Computed values

With DFT-r2SCAN, we obtain for Ge on La's site next to N on O's site in hexagonal La2O3 (P-3m1) (charge +2, on the O site with 4 La at 2.37 to 2.45 Å) a Bader charge of La (one atom 3.3 Å from the defect's centre) of 2.12 e, a Bader charge of La (one atom 3.4 Å from the defect's centre) of 2.09 e, a Bader charge of O (one atom 3.5 Å from the defect's centre) of -1.38 e, a Bader charge of O (one atom 3.6 Å from the defect's centre) of -1.38 e, a Bader charge of O (one atom 3.7 Å from the defect's centre) of -1.44 e and a Bader charge of La (one atom 3.9 Å from the defect's centre) of 2.11 e.